Computed values

We ran r2SCAN+U on Sr2LaFe2O7 (space group I4/mmm) and found that its colour CIELAB (L*) is 42, its colour CIELAB (a*) is 2, its colour CIELAB (b*) is -11 and its colour CIELAB (C*) is 11.

We ran r2SCAN+rVV10 on K2TlTeS (space group P21/m) and found that its colour CIELAB (L*) is 51, its colour CIELAB (a*) is -1, its colour CIELAB (b*) is -4 and its colour CIELAB (C*) is 4.